Calculated properties

When amorphous TeO2 with one added Rh atom (charge q = -1, E_F − E_VBM = E_g/2, mean of the per-cell minimum-energy sites) is calculated with HSE06 on r2SCAN geometries (remark: not checked against measurements; a learned potential made the glass), the incorporation energy relative to an isolated Rh atom is -3.30 eV.

When the Lu–Zr complex (LuHf–ZrHf) in baddeleyite-type hafnium oxide (q = 0, S = 1/2, approximately C1 symmetry) is calculated with hybrid DFT (HSE06), the total spin population on the Hf atoms is -0.03 electrons, the total spin population on the Lu atoms is 0.00 electrons, the total spin population on the O atoms is 1.03 electrons and the total spin population on the Zr atoms is 0.00 electrons.

When Zn diffusion by exchange with a vacancy in niobium diboride (P6/mmm, #191) (on the Nb sublattice, in a pair with one Nb vacancy) is calculated with PBEsol on r2SCAN geometries (remark: the same calculation in r2SCAN missed its lab check; an upper bound), the activation energy of diffusion at a fixed vacancy concentration is 5.49 eV.

We ran harmonic transition-state theory on rev-vdW-DF2 on BH2OC(CH3)(CHC(CH3)(O))* → acac* + BH2* on Ir(100) (acac: acetylacetonate) (remark: this method missed its lab check on barriers; a bond is so stretched that an adsorbate may be little more than its pieces; a lower, chelated state may have been missed; the barrier may be far too high, as the path may not begin at the reactant's lowest pose; a reactant or product has no intact minimum; further bonds break past the saddle) and found that its log10 k_f(200 °C) in s⁻¹ is -0.2, its log10 k_f(300 °C) in s⁻¹ is 2.2 and its log10 k_f(400 °C) in s⁻¹ is 3.9.